Q: What does GGA-PBEsol give for monoclinic GeSi₂O₆ in No. 5?
A: The min. O–1NN distance is 1.633 Å.

Task: estimate the GGA-PBEsol result for monoclinic GeSiN₂O in No. 9.
Answer: min. O–1NN distance 1.630 Å and distance from O to its farthest first-shell neighbor 1.768 Å

Q: What does r²SCAN give for monoclinic Hf₂ZrTiO₈ in No. 8?
A: The min. O–1NN distance is 1.934 Å and the distance from O to its farthest first-shell neighbor is 2.194 Å.

Task: estimate the GGA-PBE result for monoclinic Y₂TaNbO₈ in No. 3.
Answer: min. O–1NN distance 1.863 Å and distance from O to its farthest first-shell neighbor 1.991 Å

Task: estimate the GGA-PBEsol result for monoclinic SnC₂O₆ in No. 5.
Answer: min. O–1NN distance 1.364 Å and distance from O to its farthest first-shell neighbor 1.435 Å

Q: What does rVV10 give for monoclinic CrMo₃O₁₂ in No. 6 (uniaxial strain ∥ [010]: +1%) (remark: doubtful)?
A: The min. O–1NN distance is 1.579 Å.

Q: What does GGA-PBEsol give for monoclinic GeSi₃O₈ in No. 12?
A: The min. O–1NN distance is 1.764 Å and the distance from O to its farthest first-shell neighbor is 1.898 Å.

Q: What does GGA-PBE give for monoclinic niobium dioxide in No. 12?
A: The min. O–1NN distance is 1.786 Å and the distance from O to its farthest first-shell neighbor is 2.123 Å.

Task: estimate the r²SCAN result for monoclinic TiVO₄ in No. 14.
Answer: min. O–1NN distance 1.898 Å and distance from O to its farthest first-shell neighbor 1.980 Å

Q: What does r²SCAN give for BaSrHfZrO6 in P2/m?
A: The min. O–1NN distance is 2.071 Å and the distance from O to its farthest first-shell neighbor is 2.106 Å.

Task: estimate the GGA-PBEsol result for monoclinic Li₄InVO₆ in No. 8.
Answer: min. O–1NN distance 1.697 Å and distance from O to its farthest first-shell neighbor 1.965 Å

Q: What does GGA-PBEsol give for sigma-nickel(II) pyrophosphate (remark: not the ground state)?
A: The min. O–1NN distance is 1.535 Å and the distance from O to its farthest first-shell neighbor is 1.563 Å.